Simulation summary

formula & space group & system & functional & remark & result \\
\hline
the reaction BHOCH(CH2N(CH3)2)(CH3)* → dmap* + BH* on Cu(111) & - & dmap: 1-dimethylamino-2-propoxide & harmonic transition-state theory on RPBE//rev-vdW-DF2 & - & log10(k$_1$/s⁻¹), forward step, T = 200 °C -6.0; log10(k$_1$/s⁻¹), forward step, T = 300 °C -2.7; log10(k$_1$/s⁻¹), forward step, T = 400 °C -0.4; log10 k$_b$ (s⁻¹ per site, unit coverages) at 300 °C 8.6 \\
InP & - & tantalum-on-indium substitution, 1×10²⁰ cm⁻³ of defects in the +2 charge state, neglecting phonon-carrier scattering & r2SCAN + T-matrix and Boltzmann transport & this method missed its lab check on dopants that give free carriers; the defect's scattering is probably a little low & average rate of phonon scattering by defects at 0.5 THz 0.061 ns⁻¹; average rate of phonon scattering by defects at 1 THz 1.8 ns⁻¹; average rate of phonon scattering by defects at 1.5 THz 23 ns⁻¹; average rate of phonon scattering by defects at 2 THz 48 ns⁻¹; average rate of phonon scattering by defects at 3 THz 31 ns⁻¹ \\
amorphous solid Cu$_{80}$N$_{20}$ & - & quenched from the melt, no thermal motion & r2SCAN + Kubo-Greenwood on PBEsol geometries & this method missed its lab check on glasses; some light atoms bonded to each other; partly a metal with trapped N2 molecules; its elements have begun to separate, so it may depend on the cell's size; not fully relaxed; a learned potential made the glass & electrical resistivity in the T → 0 limit 213 micro-ohm cm \\
O vacancy with added H near the interface of orthorhombic Hf0.5Zr0.5O2(100) on amorphous SiO2 & - & located 0.7 Å inside the orthorhombic Hf$_{0.5}$Zr$_{0.5}$O$_2$ layer from interface 1 & HISS & one site in one model; the passivant doesn't stay bonded at the defect; includes a wider rearrangement of the stack; its depth differs with its charge; not checked against measurements & passivation reaction energy (negative if exothermic) exchanging atoms with H2 molecules (Fermi level at mid-gap of orthorhombic Hf0.5Zr0.5O2) -1.38 eV \\
amorphous In-Ga-Zn oxide (In:Ga:Zn = 1:3:6) & - & Zn atom (bonded to 4 O; 3.37 Å from the defect) at an O vacancy holding one H (charge -1; as H on metal; the missing O was bonded to 1 In, 1 Ga and 1 Zn; nearest metals Ga at 2.1 Å, Zn at 2.3 Å, Zn at 3.1 Å, In at 3.4 Å and Zn at 3.5 Å) & LAK on r2SCAN geometries & such values missed their lab check; a learned potential made the glass; it may ionize in a larger cell; metals trap two of the electrons, and in HSE06 such forms are almost never as stable as charge +1 & QCC C_Q for Zn-67 -14.1 MHz \\
the gas-phase dissociative electron attachment e⁻ + ZnEt(NEt2) → ZnEt + NEt2⁻ & - & - & B2GP-PLYP-D3(BJ)//ωB97X-D3(BJ) & not checked against measurements & thermodynamic threshold energy at 0 K 2.37 eV \\
intact Al–O bond near the amorphous Al$_2$O$_3$/amorphous InGaZn$_4$O$_7$ interface & - & 0.9 Å into the amorphous Al2O3 from interface 1, total charge 0, reaction: Al-O + H2 → Al-H + H-O & r2SCAN+rVV10 & one path at one site in one model; not checked against measurements & transition-state energy, E$_{TS}$, with the bare neutral site and H$_2$ in the gas phase as the energy zero 1.83 eV; relative energy of the final state (zero: separated neutral site and H$_2$ gas molecule) 1.45 eV \\
bare TiN(100) surface & - & reaction Ru(EtCp)(dmpd) → Ru(dmpd)* + EtCp* (Ru(EtCp)(dmpd) = (2,4-dimethylpentadienyl)(ethylcyclopentadienyl)ruthenium) at a full inhibitor layer of butanal (bound by butanal → C4H7O* + ½ H2; 5.6 per nm²), 1.78 nm² slab cell, gas phase at 10 Pa & transition-state theory on rev-vdW-DF2//r2SCAN+rVV10 & not checked against measurements; a surface atom is drawn up, over an unknown barrier; from a constrained structure, not a true saddle; the final products' energy is unknown; with estimated vibrations & log10 of the site-normalized net reaction rate in s⁻¹ at 150 °C, with competing channels neglected -79.4; log10 of the site-normalized net reaction rate in s⁻¹ at 250 °C, with competing channels neglected -64.5; log10 of the site-normalized net reaction rate in s⁻¹ at 350 °C, with competing channels neglected -54.3 \\
bare α-MoO3(010) & - & ligand transfer O* + SiF4 → O-SiF3* + F*, which hands F to a top Mo atom (originally bonded to 6 O), 1.29 nm² cell & HSE06-D3(BJ)//r2SCAN+rVV10 & not checked against measurements; the slab may be too thin & adsorption energy before reaction (negative if bound) -0.25 eV; energy change from the separated reactants to the product 0.75 eV \\
gaseous RuH2F & - & name: fluorodihydridoruthenium & binary-encounter-Bethe (BEB) theory on Hartree-Fock orbitals with an ωB97M-V threshold & not checked against measurements; Hartree-Fock's electronic state may differ from DFT's; a species has a lower, rearranged form & total electron-impact ionization cross section at 10 eV 0.0657 Å²; total electron-impact ionization cross section at 12 eV 0.314 Å²; total electron-impact ionization cross section at 15 eV 1.01 Å²; total electron-impact ionization cross section at 20 eV 2.53 Å²; total electron-impact ionization cross section at 30 eV 4.70 Å²; total electron-impact ionization cross section at 50 eV 6.48 Å² \\
ligand substitution [Ni(H$_2$O)$_6$]²⁺ + CHO$_2$⁻ ⇄ [Ni(CHO$_2$)(H$_2$O)$_5$]⁺ + H$_2$O in aqueous medium & - & ligand, in any protonation state: formate & PBE0-D3(BJ)/SMD//B3LYP-D4 with no outer waters & the same calculation in ωB97M-V/SMD missed its lab check; the method's mean absolute error on like measurements is 8.8 log units & log K for binding at 25 °C 7.4 \\
bare RuAl(110) surface & - & surface Ru atom (bonded to H, 6 Al and 4 Ru, and to Si of the adsorbate; 0.1 Å above the adsorbate-free surface's top heavy atom; one of 2 alike) beside reacted SiH3(NEt2) (split into C4H11NSi (on Al and Ru) and 2 × H (on Ru)), adsorbed at an areal density of 1.00/nm² & PBEsol ΔSCF on r2SCAN+rVV10 geometries & its lab check passed, but had no case like this; other products may be lower & Ru 3d5/2 BE shift from the substrate signal 0.24 eV \\
CH$_2$NH(ads) → CH$_2$N(ads) + H(ads) on Si-terminated IrSi(011) (axes b < a < c) & - & - & harmonic transition-state theory on optB88-vdW//rev-vdW-DF2 & the same calculation in rev-vdW-DF2 missed its lab check on barriers & log10(k$_1$/s⁻¹), forward step, T = 200 °C 4.4; log10(k$_1$/s⁻¹), forward step, T = 300 °C 6.2; log10(k$_1$/s⁻¹), forward step, T = 400 °C 7.4; log10 k$_b$ (s⁻¹ per site, unit coverages) at 300 °C 6.7; log10 of the reactive sticking coefficient at 300 °C 0.0 \\
cyclo[CCH(O)CH2CH2CCHCH2CH2] adsorbed on Rh(111) & - & - & r2SCAN+rVV10//rev-vdW-DF2 & the same calculation in rev-vdW-DF2 missed its lab check; the slab's lower magnetic state isn't used & ΔE$_f$ (vs. H$_2$O(g), CH$_4$(g), H$_2$(g)) 7.79 eV \\
Si–N bond cleavage in Si(CH$_3$)(OH)$_2$-NHSiH$_3$ (a cluster model of SiCN) by HF in aqueous solution & - & 3 extra explicit H2O, [etchant] = 1 M, associative pathway & LC-ωPBE-D3(BJ)/SMD//B3LYP-D4 & this method missed its lab check; ωB97M-V's Si-N barriers are far below those from measured etch rates & free energy of activation ΔG$_{act}$ (25 °C, max. rise from reactants or any prior minimum) 50.8 kJ mol⁻¹; log10 of the Eyring rate constant per bond (s⁻¹) at 25 °C and 1 M etchant 3.9 \\
RuO$_4$ adsorbed on Cl-terminated Si(100)-(2×1) with one Cl per dimer atom & - & molecular adsorption, coverage 0.85 nm⁻² & CCSD(T)-corrected RPA+rSE//r2SCAN+rVV10 & not checked against measurements; at best metastable, as a reacted form is lower in r2SCAN+rVV10; a bond of the surface opens & E$_{ads}$ (negative for stable adsorption) -2.30 eV \\
polar orthorhombic Pca2₁ ZrO$_2$ with Al on an Zr site paired with a vacant O site at the 180° domain wall on (010) & - & wall: locally Pbca with tetragonal pattern reversed and polar layers in register, charge: +1, defect positions: (0, 0, 0) and (-0.25, -0.25, 0.25) in nonpolar parent cell, site: O (CN 3), wall area per complex: 54 Å², wall motion: O crosses cation plane & r2SCAN on r2SCAN+rVV10 geometries & not checked against measurements; uncorrected for its images' field, which can attract the wall & energy barrier for the DW to step through the point defect, easy direction of motion 0.417 eV; barrier to the wall stepping through the defect in the less favorable direction 0.431 eV; overall energy barrier for the domain wall to pass the defect, easier direction 0.946 eV; highest overall energy barrier for domain-wall motion past the defect in the harder direction 0.988 eV \\
vacant O site in amorphous In–Ga–Zn oxide (In:Ga:Zn = 3:2:1) & - & 174-atom model no. 2 & HISS + transition-state theory with r2SCAN prefactors & a learned potential made the glass; not checked against measurements; the highest saddle's energy is only estimated; corrected for the glass's own relaxation & log₁₀ D$_q$ (cm² s⁻¹), q = +2, at 100 °C -22.5; log₁₀ D$_q$ (cm² s⁻¹), q = +2, at 200 °C -17.7; log₁₀ D$_q$ (cm² s⁻¹), q = +2, at 300 °C -14.6; log₁₀ D$_q$ (cm² s⁻¹), q = +2, at 400 °C -12.4 \\
gaseous HfF4(OMe2)⁺ & - & doublet, in loosely held pieces, cation of: (dimethyl ether)tetrafluorohafnium & ωB97X-D3(BJ) & - & shortest Hf–F distance 1.888 Å; Hf-O internuclear distance 4.334 Å \\
bare wz-ZnO(10$\bar{1}$0) & - & ligand transfer O* + Hacnac → O-H* + acnac* (acnac = 4-iminopent-2-en-2-olate), which hands acnac to a top Zn atom (originally bonded to 3 O), surface area of 1.34 nm² per cell & HSE06-D3(BJ)//r2SCAN+rVV10 & not checked against measurements & barrier height measured from the adsorbed state 0.19 eV; TS energy relative to separated reactants -1.56 eV; activation barrier in the reverse direction 0.09 eV \\
orthorhombic RhSi & Pnma, orthorhombic & substitutional Rh on the Si sublattice paired with a single Si vacancy & r²SCAN & not checked against measurements; a lower path may exist & migration volume along a 1.7 Å3; attempt frequency for hops along the a axis (Vineyard theory) 13 THz; magnitude of the imaginary frequency at the saddle point for migration along a 5.5 THz \\
CH$_2$CHCH$_2$* + O* → CH$_2$CCH$_2$* + OH* step on the (111) surface of Ir & - & - & harmonic transition-state theory on optB88-vdW//rev-vdW-DF2 & the same calculation in rev-vdW-DF2 missed its lab check on barriers & log₁₀(k$_1$/s⁻¹), forward step, per site with θ = 1 for each adsorbed reactant, T = 200 °C -1.8; log₁₀(k$_1$/s⁻¹), forward step, per site with θ = 1 for each adsorbed reactant, T = 300 °C 0.8; log₁₀(k$_1$/s⁻¹), forward step, per site with θ = 1 for each adsorbed reactant, T = 400 °C 2.5; log10 k$_b$ (s⁻¹ per site, unit coverages) at 300 °C 3.1 \\
isolated Ru adatom at the A-type step (square microfacet) of Ru(0001), with every third edge site occupied by Mg & - & - & RPBE & the same calculation in r2SCAN+rVV10 missed its lab check on metal adatoms; the adatom is metastable, as it's lower once it enters or rearranges the surface; the added element's arrangement is assumed & atomic adsorption energy at the ascending step edge, relative to the free atom (negative if bound) -5.753 eV \\
GaN & - & gallium vacancy defect paired with interstitial hydrogen, charge +1, spin 3/2, about Cs symmetry, nucleus: Ga with 4 N at 1.93 to 1.94 Å, 1.94 Å from the atom with the most spin, mean of 2 alike, the higher in isotropic coupling's size of 2 such & HSE & a state with opposed spins is lower; the ground state is unsure & e²qQ/h for ⁶⁹Ga 11.3 MHz; η$_Q$ 0.33; spin density integrated over the atom's Voronoi cell -0.004 electrons; N$_s$↑ − N$_s$↓ in the atom's PAW sphere -0.006 electrons; spin-up minus spin-down p occupation in the atom's PAW sphere -0.011 electrons; N$_d$↑ − N$_d$↓ in the atom's PAW sphere 0.010 electrons \\